Simulation summary

SnPb4SSe4(100) surface [I4/m], 4.8 Å slab
functional: HSE
calculated smallest direct gap: 0.857 eV

Ti2Hf5C3N4 [R3m]
functional: rev-vdW-DF2
remark: doubtful: it includes the strain energy of another functional's geometry
energy of formation: -1.55 eV per atom

PtFeSc2 [Fm-3m], neutral missing scandium atom, 32 atoms per supercell
functional: GGA-PBEsol
density of states within about 0.4 eV of the Fermi level: 0.784 states/eV per atom

Cu7Ag [Cmmm]
functional: LDA
density of states within about 0.4 eV of the Fermi level: 0.288 states/eV per atom

BeNaP [P4/nmm]
functional: vdW-DF3-opt1
energy of formation: -0.50 eV per atom

Bi2ScNaO6 [R3], neutral scandium on the bismuth site (site 2 of 2), 30-atom supercell, referenced to the pure elements
functional: HSE
defect formation energy: -6.27 eV

SrSi2 [R-3m], neutral H interstitial, 24-atom cell, Si-rich
functional: mBEEF
remark: doubtful: it includes the strain energy of another functional's geometry
defect formation energy: 0.24 eV

Cr8C5P3 [C2]
functional: mBEEF
density of states within about 0.4 eV of the Fermi level: 0.528 states/eV per atom

BaAg2VSe2S2 [C2]
functional: mBEEF
density of states within about 0.4 eV of the Fermi level: 0.272 states/eV per atom
spin polarisation near the Fermi level: 81.56 %
largest spin moment on one atom: 1.358 μB

In2GaTeSe2 [Cm], sheet, 2 layers
functional: HISS
remark: doubtful
ionization potential: 5.76 eV

Ba2ZnSn [P21/m]
functional: PET-OMat-S (machine-learned potential)
energy of formation: -0.45 eV per atom

PdMgSr [Pnma]
functional: mBEEF
density of states within about 0.4 eV of the Fermi level: 0.423 states/eV per atom

CdPSe2S [C2/m], free-standing 2D crystal, 1 ML
functional: LDA+SOC
electron affinity: 4.50 eV

PbLu2Cl2 [R-3m], free-standing 2D crystal, 2-layer slab
functional: r2SCAN+rVV10
cleavage energy: 0.23 J/m²

VNb3O8 [C2/m]
functional: r²SCAN
mean distance from V to its 4 nearest neighbours: 2.080 Å
mean distance from Nb to its 4 nearest neighbours: 1.924 Å

Ti2ZnAl3 [Cmmm], (100) surface, 3.8 Å film
functional: r²SCAN
surface energy: 1.94 J/m²